First-principles data

Q: What does GGA-PBEsol give for Pd at the Σ13 (431)[-111] STGB in bcc Mo (solute concentration at the boundary of 1 atom/1.01 nm²) (remark: the same calculation in r2SCAN missed its lab check)?
A: The segregation energy from a substitutional site in bulk Mo (negative if bound) (most stable site) is -0.80 eV.

Task: estimate the RPBE result for Sc segregated to the coincidence interface between Mo(110) and Ru(0001) (A = 1.05 nm² per solute, coincidence lattice of 15:16 surface meshes, azimuthal rotation 24.7°, Ru strained by 3% and 0.9%) (remark: not checked against measurements; an idealized interface, with no sites tried inside the Ru).
Answer: segregation energy from a substitutional site in bulk Mo (negative if bound) (most stable site) -0.36 eV